DFT results

MoOCl4 adsorbed on a full inhibitor layer of butylphosphonic acid (bound by BuPO3H2 + OH* → PC4H10O3* + H2O; 3.4 per nm²), less one molecule per cell, on a-SiO₂ (4.1 OH/nm²) (simulation cell cross-section 1.45 nm²) was studied in optB88-vdW//r²SCAN+rVV10 (remark: not checked against measurements; one patch of a glass that a learned potential made; the slab has a lower form), where its molecular adsorption energy (negative if bound) equals -1.56 eV.
The Ag_Ga defect in InGaZnO₄ (No. 10) (ordered cations, spin moment of 0 μB in the 0 charge state and 1 μB in the -1 charge state) was studied in DD-r²SCAN (remark: such barriers missed their lab check, and real ones can be far lower), where its classical capture barrier from the configuration-coordinate curves (electron capture at charge 0) equals 0.31 eV, its Marcus capture barrier (electron capture at charge 0) equals 0.38 eV, its classical capture barrier from the configuration-coordinate curves (hole capture at charge -1) equals 0.31 eV and its Marcus capture barrier (hole capture at charge -1) equals 0.21 eV.
The initial uptake of bis(ethylcyclopentadienyl)ruthenium after the inhibitor N,N-dimethylaniline (100 Pa; a layer with a one-molecule gap in each cell wherever it stays) on bare Ru(0001) versus methylated amorphous SiO2 (a model of SiOCH), with 2.8 Si-CH3 and 1.4 OH per nm² (precursor at 10 Pa) was studied in transition-state theory on r²SCAN+rVV10 (no better than guessing on published processes) (remark: this method missed its lab check on sticking probabilities; first steps on ideal surfaces, not a film's selectivity; one patch of a glass that a learned potential made; the slab may have a lower form; this approach missed its lab check on selectivity; uptake on Ru(0001) is rough; uptake on SiOCH may be too high), where its log10 of the uptake rate on Ru(0001) over that on SiOCH (250 °C) equals 18.6 and its log10 of the uptake rate on Ru(0001) over that on SiOCH (350 °C) equals 15.6.
Within rev-vdW-DF2, the reaction PtCl(CO)* → Pt(CO)* + Cl* on Si-terminated PtSi(011) (axes b < a < c) (remark: this method puts whole depositions too far uphill) is found to have a reaction energy (each species adsorbed separately) of -0.73 eV.
the aqueous cleavage of the Si-O bond of Si(OSiH3)2F-OSiH3 (a cluster model of SiO2) by water (helped by H2PO4⁻) (3 further explicit waters, etchant at 1 mol/L, associative path) was studied in r²SCAN-D4/SMD//B3LYP-D4 (remark: this method missed its lab check; in ωB97M-V/SMD it lies below a neighboring minimum, so is no barrier from that side), where its Gibbs energy of the third transition state relative to the separated reactants (H transfer, 25 °C) equals 35.6 kJ/mol.
Within PBEsol, layered hexagonal (held flat) GaN with Ca on 4.17% of the cation sites and Ta on 2.08% of the cation sites (stress-free, one quasi-random Ga45Ca2TaN48 cell) (remark: not checked against measurements) is found to have a lattice constant a of 3.345 Å and a lattice constant c of 4.693 Å.
Within transition-state theory on optB88-vdW//r²SCAN+rVV10, (ethylcyclopentadienyl)(pyrrolyl)ruthenium adsorbed on a full inhibitor layer of acetylacetone (enol) (bound by Hacac → C5H7O2* + ½ H2; 2.5 per nm²), less one molecule per cell, on clean ruthenium (0001) surface (simulation cell cross-section 1.57 nm²) (remark: not checked against measurements; with estimated vibrations) is found to have a Arrhenius activation energy of molecular desorption (250 °C) of 1.38 eV, a log10 of the rate constant of molecular desorption in s⁻¹ (150 °C) of 1.6, a log10 of the rate constant of molecular desorption in s⁻¹ (250 °C) of 4.8 and a log10 of the rate constant of molecular desorption in s⁻¹ (350 °C) of 6.9.
Within binary-encounter-Bethe (BEB) theory on Hartree-Fock orbitals with an ωB97M-V threshold, gaseous InMe2(SiCl3) (name: dimethyl(trichlorosilyl)indium) (remark: not checked against measurements) is found to have a peak total electron-impact ionization cross section of 21.5 Å² and an electron energy at the peak of the ionization cross section of 72 eV.
Within r²SCAN, a vacant O site near the interface of SiO₂ on Si₃N₄ (d = 2.6 Å from interface 2 into a-SiO₂, local coordination 2 × Si) (remark: one site in one model; not converged with the cell's size; the same calculation in HSE06 missed its lab check) is found to have a transition level above valence band of amorphous Si3N4 (+2/0) of 0.05 eV.
Within rev-vdW-DF2//r²SCAN+rVV10, the removal of one surface atom as AuBr(g) on initially bare Au(100), after adsorbing 5.9 Br per nm² (1.34 nm² cell) (remark: not checked against measurements; an upper bound) is found to have a removal energy (at the easiest site found, with any ligands taken from the surface) of 3.12 eV.
an interstitial O₂ molecule in a-InGaZnO of composition In:Ga:Zn = 1:1:4 (site beside a cavity, triplet O₂ when q = 0, metal-bonded through only one O, O–Zn bond length 2.30 Å) was studied in DD-PBE0 (remark: a learned potential made the glass; not checked against measurements, and a related check on crystals missed; one site in one model; includes a lasting rearrangement of the glass), where its effective correlation energy U equals 0.28 eV.
Within r²SCAN+rVV10, polar orthorhombic ZrO₂ (space group Pca2_1) with 3.12% of the cations replaced by Y and 1.56% of the anions replaced by F (zero pressure, one Zr₃₁YO₆₃F SQS) is found to have a volume per cation site of 34.09 Å³ and a mean polar displacement of the anions from their fluorite sites of 0.286 Å.
F-43m 3C-SiC with 1.56% N occupancy of the C site (7.6×10²⁰ cm⁻³) (neutral dopants arranged periodically, fixed undoped r2SCAN cell, without spin-orbit interaction) was studied in r²SCAN (remark: not checked against measurements), where its band velocity relative to the undoped band's (corrected for the array's band folding, at the Fermi surface) equals 1, its spectral weight kept by the unfolded band (at the Fermi surface) equals 97 %, its share of the band on N (at the Fermi surface) equals 1.3 % and its share of the band on the replaced atom before doping (at the Fermi surface) equals 0.4 %.
CH₃C(CH₂)CH₂* → CH₃C(CH)CH₂* + H* on the Si-terminated Mo₃Si(110) surface was studied in RPBE//rev-vdW-DF2 (remark: not checked against measurements), where its reaction energy (each species adsorbed separately) equals 0.47 eV.
Within LAK on r²SCAN geometries, an O atom (bonded to 2 Ga and 1 Zn; to 3 Ga without the defect; 2.30 Å from the defect) at an O vacancy (charge +2; the missing O was bonded to 3 Ga; nearest metals Ga at 2.0 Å, Ga at 2.1 Å, Ga at 2.2 Å, Zn at 2.7 Å and Zn at 3.1 Å) in amorphous multicomponent oxide with In, Ga and Zn cations in a mole ratio of 1:2:1 (remark: such values missed their lab check; a learned potential made the glass) is found to have a quadrupole coupling C_Q of ¹⁷O of 4.71 MHz.
A Hf atom (in HfI3; bonded to 3 I, and to 4 N of the surface) of the adsorbed product of the step N-H* + HfI4 → N-HfI3* + HI on β-Si₃N₄(0001) slab terminated by 6.0 NH₂ and 6.0 NH per square nanometer of surface (coverage 0.67 × 10¹⁴ cm⁻²) was studied in r²SCAN on r²SCAN+rVV10 geometries (remark: the product may have lower forms), where its Bader charge of Hf (ground state) equals 2.31 e, its Bader charge of Hf (with the core hole, counting its charge) equals 2.16 e and its adsorbate's gain of Bader electrons with the core hole (which overstates the charge transfer) equals 0.53.
the aqueous cleavage of the Si-N bond of Si(NH2)2(OH)-NH2 (a cluster model of silicon nitride) by HF2⁻ (3 further explicit waters, etchant at 1 mol/L, associative path) was studied in LC-ωPBE-D3(BJ)/SMD//B3LYP-D4 (remark: this method missed its lab check; the change with temperature is unreliable; ωB97M-V's Si-N barriers are far below those from measured etch rates), where its log10 of the Eyring rate per bond in s⁻¹ (80 °C, 1 mol/L of etchant) equals 6.1.
A Zn atom (bonded to 4 O; 3.82 Å from the defect) at an O vacancy holding one H (charge -1; as H on metal; the missing O was bonded to 1 Ga and 3 Zn; nearest metals Zn at 1.4 Å, Zn at 1.4 Å, Zn at 1.6 Å, Zn at 3.4 Å and Zn at 3.4 Å) in amorphous multicomponent oxide with In, Ga and Zn cations in a mole ratio of 1:3:6 was studied in r²SCAN (remark: such values missed their lab check; a learned potential made the glass; metals trap two of the electrons, and in HSE06 such forms are almost never as stable as charge +1), where its quadrupole coupling C_Q of ⁶⁷Zn equals -15.7 MHz and its field-gradient asymmetry η equals 0.81.
aqueous [Mn(OH)4]²⁻ (tetrahedral, sextet) was studied in ωB97M-V/SMD//B3LYP-D4 with 12 explicit outer waters, where its mean total intrinsic atomic orbital charge on the outer waters equals -0.85 e.
perovskite CaHfO3 ((001) film at +1% biaxial strain, space group P21/m, pseudocubic axes a ≤ b) was studied in r²SCAN+rVV10 (remark: this method missed its lab check; r2SCAN+rVV10 missed a lab check of how strain shifts anatase's soft mode), where its soft-mode frequency along a equals 114 cm-1, its soft-mode frequency along b equals 85 cm-1, its soft-mode frequency along c equals 185 cm-1, its soft-mode share of the ionic permittivity along a equals 0.10, its soft-mode share of the ionic permittivity along b equals 0.10 and its soft-mode share of the ionic permittivity along c equals 0.17.
A vacancy of Al next to a vacancy of O in theta-Al2O3 (C2/m) (charge -2, spin 1/2, on the Al site with 4 O at a mean 1.77 Å and the O site with 3 Al at a mean 1.83 Å, about Cs symmetry, nucleus: Al with 6 O at 1.81 to 2.08 Å, part of the defect, 7.49 Å from the atom with the most spin) was studied in r²SCAN on HSE06 geometries, where its quadrupole coupling eQVzz/h of ²⁷Al equals -11.6 MHz and its net spin on the atom (in its Voronoi cell) equals 0.000 electrons.
The Hᵢ defect in m-HfO₂ (net magnetization 1 μB (q = 0), 0 μB (q = -1)) was studied in HSE06 (remark: one charge is never the lowest (negative U); such values missed their lab check), where its relaxation energy (charge 0, from the geometry of charge -1) equals 1.64 eV, its Huang Rhys factor (charge 0, from the geometry of charge -1) equals 49, its effective phonon energy (charge 0, along the 0/-1 configuration coordinate) equals 30 meV, its relaxation energy (charge -1, from the geometry of charge 0) equals 2.01 eV, its Huang Rhys factor (charge -1, from the geometry of charge 0) equals 48 and its effective phonon energy (charge -1, along the 0/-1 configuration coordinate) equals 39 meV.
rutile TiO2 with 4 Al for Ti and 2 O vacancies in 16 formula units (lowest arrangement found, stress-free, space group C2/m, the ideal rutile cell's axes a ≤ b) was studied in r²SCAN+rVV10 (remark: this method missed its lab check; undoped rutile TiO2 comes out much too soft), where its soft-mode frequency along a equals 277 cm-1, its soft-mode frequency along b equals 222 cm-1, its soft-mode frequency along c equals 172 cm-1, its soft-mode share of the ionic permittivity along a equals 0.16, its soft-mode share of the ionic permittivity along b equals 0.11 and its soft-mode share of the ionic permittivity along c equals 0.20.
AlN(0001), with NH2 on three in four of the top Al atoms and NH3 on the rest was studied in r²SCAN ΔSCF on r²SCAN+rVV10 geometries (remark: its lab check passed, but had no case like this; the slab has an unscreened polarization field; its calibration, in a metal, may not carry over), where its core-level Al 2p3/2 binding energy (interior line, about 6 Å deep, from the vacuum level, calibrated to one measured line) equals 77.44 eV.